Calculated properties

SCAN predicts that MgPt2In in Pmm2, no. 25 (remark: doubtful: it includes the strain energy of another functional's geometry) has an E_f of -0.76 eV/atom.
r²SCAN predicts that SrOs2O6 in P-31m, no. 162 has an E_f of -1.60 eV/atom.
r²SCAN gives GaAl4Sb5 in Imm2, no. 44 an E_f of -0.26 eV/atom.
r²SCAN gives Sc3O in P6322, no. 182 an E_f of -1.58 eV/atom.
rVV10 gives V2O2IBr3 in P1 an E_f of -1.62 eV/atom.
MS0 predicts that K2CN2 in C2/m, no. 12 has an E_f of -0.52 eV/atom.
r²SCAN gives MgSn3O4 in Amm2 (remark: doubtful: it includes the strain energy of another functional's geometry) an E_f of -1.71 eV/atom.
PBEsol predicts that Ga3PAsSb in C222 has an E_f of -0.24 eV/atom.
LDA+SOC gives SrLaIr in P3m1, no. 156 (remark: doubtful: it includes the strain energy of another functional's geometry) an E_f of -0.30 eV/atom.
vdW-DF-cx predicts that ScAs3Te6 in R3m has an E_f of -0.31 eV/atom.
r2SCAN+D3(BJ) predicts that LaAl2B2 in P-3m1 has an E_f of -0.19 eV/atom.
rSCAN predicts that Zr2BS in P63/mmc, no. 194 (remark: doubtful: it includes the strain energy of another functional's geometry) has an E_f of -1.40 eV/atom.
PBEsol gives BaPdS2O6 in C2/c an E_f of -1.57 eV/atom.
OFR2 gives Y4CNO2 in I4/mmm, no. 139 (remark: doubtful: it includes the strain energy of another functional's geometry) an E_f of -2.25 eV/atom.
PET-MAD-S 1.6 (machine-learned potential) predicts that Sc4AuIn3 in P4/mmm has an E_f of -0.59 eV/atom.
LDA predicts that MnFe2Pt3 in P2/m, no. 10 (remark: not the ground state; doubtful: it includes the strain energy of another functional's geometry) has an E_f of -0.14 eV/atom.